First-principles data

TM gives LaSc3As4 (Cmmm) a density of states within about 0.2 eV of the Fermi level of 0.129 states/eV per atom.

r2SCAN+SOC gives iridium monosilicide (P2_1/c) ((001)-plane biaxial strain: +1.2%) a density of states within about 0.2 eV of the Fermi level of 0.084 states/eV per atom.

TASK predicts that Mn4FeAl2O (P-3m1) has a density of states within about 0.2 eV of the Fermi level of 0.476 states/eV per atom, a spin polarisation near the Fermi level of -22.90 % and a largest spin moment on one atom of 3.675 μB.

LDA gives Au2GaSn2 (Cmc2_1) (uniaxial strain ε = -2.4% along [010]) a density of states within about 0.2 eV of the Fermi level of 0.260 states/eV per atom.

vdW-DF2 predicts that NiAs-type vanadium monosulfide has a density of states within about 0.2 eV of the Fermi level of 1.047 states/eV per atom and a mean Fermi velocity of 2.780 10⁵ m/s.

BEEF-vdW gives NbVN (P4/nmm) a density of states within about 0.2 eV of the Fermi level of 0.479 states/eV per atom, a shear modulus (Hill average) of 143.8 GPa, a Young's modulus (Hill average) of 363.7 GPa, an elastic constant C12 of 182.3 GPa, an elastic constant C13 of 153.9 GPa and an elastic constant C33 of 416.6 GPa.

rev-vdW-DF2 gives SnZr2Te3Se3 (P3m1) a density of states within about 0.2 eV of the Fermi level of 0.266 states/eV per atom.

rSCAN gives La2Pt4InSi3 (P-4m2) (remark: doubtful) a density of states within about 0.2 eV of the Fermi level of 0.460 states/eV per atom.

r2SCAN+rVV10 predicts that Ni2Te3 (R-3) has a density of states within about 0.2 eV of the Fermi level of 0.540 states/eV per atom.

r2SCAN+SOC gives Hf2Ti2IrCu (P4/mmm) (-3.6% biaxial strain parallel to (001), zero out-of-plane strain) a density of states within about 0.2 eV of the Fermi level of 0.413 states/eV per atom, an energy relative to the unstrained cell of 52.93 meV/atom and a mean in-plane stress, positive in tension of -15.14 GPa.

LDA gives Ca2Ni3As (R-3m) a density of states within about 0.2 eV of the Fermi level of 0.559 states/eV per atom.

PBEsol+D3(BJ) predicts that Sr4CaZn (P4/mmm) has a density of states within about 0.2 eV of the Fermi level of 1.189 states/eV per atom.